First-principles data

(0001)-oriented wurtzite Al$_{0.67}$Sc$_{0.33}$N between shorted (110)-oriented molybdenum electrodes, 8 cation planes thick, ordered alloy with zigzag chains of the rarer cation, bcc Mo strained to fit the film, abrupt single-domain model, with W in place of the metal of the electrode's first plane at its top interface, polarized toward the top interface by PBEsol on r2SCAN+rVV10 geometries (remark: the same calculation in HSE06 missed its lab check) => electron barrier (interface that the polarization points away from) 0.85 eV, electron barrier (interface that the polarization points toward) 1.23 eV, hole barrier (interface that the polarization points away from) 2.02 eV, hole barrier (interface that the polarization points toward) 1.64 eV
T-phase (P4mm) BaTiO$_{3}$ (001) layer between two grounded Pt (001) contacts, 17 cation planes (BaO termination), fcc Pt in-plane strained to match the film, abrupt single-domain, top-side terminal cations entirely replaced by Sr, P up with the top interface on its head side by HSE06 band edges on the r2SCAN+rVV10 line-up (remark: this method missed its lab check) => electron barrier (interface that the polarization points away from) 1.07 eV, electron barrier (interface that the polarization points toward) 0.96 eV, hole barrier (interface that the polarization points away from) 2.26 eV, hole barrier (interface that the polarization points toward) 2.37 eV
polar orthorhombic Hf$_{0.5}$Zr$_{0.5}$O$_{2}$(111) thin film (space group Pca2_1) with rhodium (111) top and bottom electrodes shorted together, 6 cation planes thick, ordered alloy, fcc Rh strained to fit the film, abrupt single-domain model, polarization counted from cubic fluorite, with 1/2 O removed and 1/2 N added for each outermost cation at its top interface, polarized toward the top interface by PBEsol on r2SCAN+rVV10 geometries (remark: the same calculation in HSE06 missed its lab check) => electron barrier (interface that the polarization points away from) 1.73 eV, electron barrier (interface that the polarization points toward) 1.49 eV, hole barrier (interface that the polarization points away from) 2.29 eV, hole barrier (interface that the polarization points toward) 2.53 eV